First-principles data

hydroxylated w-ZnO(0001) with a bridging OH coverage of 5.6 nm⁻², surface Zn atom (bonded to 3 O, and to N of the adsorbate; 1.3 Å below the adsorbate-free surface's top heavy atom) beside intact adsorbed HNMe2, at a coverage of 0.92/nm² / HSE06 ΔSCF on r2SCAN+rVV10 geometries (remark: the slab has an unscreened polarization field; the slab's own field lowers the top's lines by roughly 0.2 eV against the substrate's; its calibration, in a metal, may not carry over; a bond of the surface opens) / BE(Zn 2p3/2) relative to E_vac of the surface prior to adsorption (single-line experimental calibration): 1024.33 eV
bare zinc-blende ZnS(110), surface Zn atom (bonded to 2 S, and to O of the adsorbate; 0.4 Å below the adsorbate-free surface's top heavy atom; one of 2 alike) beside reacted O3 (split into 3 × O (on S and Zn)), at a coverage of 0.82/nm² / PBEsol ΔSCF on r2SCAN+rVV10 geometries (remark: its lab check passed, but had no case like this; its calibration, in a metal, may not carry over; other products may be lower) / BE(Zn 2p3/2) relative to E_vac of the surface prior to adsorption (single-line experimental calibration): 1027.26 eV
amorphous InGaZnO4 with 6.9 OH groups/nm², surface Zn atom (bonded to 4 O; 2.5 Å below the adsorbate-free surface's top heavy atom) beside the adsorbed product of the step O-HfCl3* + H2O → O-HfCl2(OH)* + HCl (earlier: HfCl4 binds at O-H and loses Cl as HCl), at a coverage of 0.86/nm² / PBEsol ΔSCF on r2SCAN+rVV10 geometries (remark: its lab check passed, but had no case like this; one small patch, and a learned potential made the glass; the surface is metastable, as it has a lower form; its calibration, in a metal, may not carry over; the product may have lower forms) / BE(Zn 2p3/2) relative to E_vac of the surface prior to adsorption (single-line experimental calibration): 1025.89 eV